PBEsol predicts that Ga5N4Sb (space group I-4m2, No. 119) has a calculated density of 6.114 g/cm^3, an average nearest-neighbor distance of 2.057 Å, a unit-cell parameter a of 3.161 Å, a c-axis lattice parameter of 28.62 Å and a mean N-site bond distance (CN = 4) of 1.950 Å. PBE+D3(BJ) predicts that NbMo3S8 (space group Imm2) (-2.4% uniaxial strain along [100]) has a strain-induced change in total energy of 7.211 meV per atom and a uniaxial stress σ (positive in tension) of -5.390 GPa. HSE06 gives ordered Cd0.5Zn0.5Se0.5Te0.5 (space group P3m1, No. 156) ((10-10) in-plane biaxial strain of -1.5%) a calculated Eg (direct) of 1.572 eV. PBE gives ordered BaZr0.5Ti0.5O3 (space group P4/mmm, No. 123) ((110) in-plane biaxial strain of +2%) a strain-induced change in total energy of 10.29 meV per atom and an average in-plane stress (tensile positive) of 5.840 GPa. RPBE gives PbBi2SnO6 (space group R3, No. 146) ((10-10) in-plane biaxial strain of -1%) (remark: doubtful: the k-points may have missed a band edge, or a crossing of bands) a conduction-band effective mass of 0.96 m_e. MS2 predicts that WZrSeTe3 (space group P3m1, No. 156) has a calculated E_gap of 0.00 eV. PBEsol gives Ba2TiSnO6 (space group Amm2, No. 38) a maximum first-shell Sn–neighbour separation r_max of 2.084 Å. PBE+D3(BJ) gives Al3As2Sb (space group I-4m2, No. 119) (remark: doubtful) a conduction-band effective mass of 0.34 m_e. PBE predicts that NbW2 (space group I4/mmm) (-0.8% biaxial strain in the (001) plane) has a volume of 16.5 Å3/atom. revPBE predicts that PbCdSe2 (space group R3m, No. 160) (remark: doubtful) has a hole conductivity effective mass (directional harmonic mean) of 0.718 m_e. PBE gives Cu3Co (space group P4/mmm, No. 123) a formation energy from the elements of 0.18 eV per atom. PBEsol gives 4H-SiC (space group P63mc) (+2.4% uniaxial strain along [1-100]) a mean lateral strain ε_lat of -0.349 %. LDA gives MoRu2Ir2Al4 (space group P3m1, No. 156) (under uniaxial strain of -1.5% in the [0001] direction) a volume of 16.4 Å3/atom. HSE03 predicts that ordered Ge0.25Si0.75 (space group P2_1/m, No. 11) has a calculated Eg (direct) of 0.720 eV. r2SCAN predicts that InGaAl2S6 (space group P-3m1) has a hole conductivity effective mass (directional harmonic mean) of 0.425 m_e. LAK gives HfSnS2Se2 (space group P3m1, No. 156) (remark: doubtful: it includes the strain energy of another functional's geometry) a formation energy from the elements of -1.03 eV per atom.